At the r²SCAN+rVV10 level, a Ga_{Sn} center in AuAgSn4 in C2/m (1 in every 16 substituted) shows a substitutional energy of -0.03 eV. At the HSE06 level, a 2D sheet of MnAsS4 in C2/m (1-layer) shows a work function of 5.67 eV. At the rev-vdW-DF2 level, a 2D sheet of tellurium disulfide (TeS2) in C2 (4-layer-thick film) shows an average electron effective mass of 0.72 m_0. At the r2SCAN level, Sn2GeSe3 in P3m1 shows a volume per atom of 26.5 Å3/atom.